Computed values

* La3TaSe7 (Cmcm, #63): DFT-PBEsol average volume per atom 25.8 Å³/atom
* 6R-tantalum(IV) selenide: r2SCAN+D3(BJ) density of states within about 0.2 eV of the Fermi energy 0.598 states/eV per atom
* Ag5Au2 (I4/mmm, #139), -1% equibiaxial strain in (100): EAM (force field) elastic strain energy 1.697 meV atom⁻¹, average in-plane stress (σ_xx + σ_yy)/2 (tensile > 0) -1.625 GPa
* CdMg3Se4 (Pmm2, #25): DFT-PBEsol median of the energy distribution of optical transitions 5.540 eV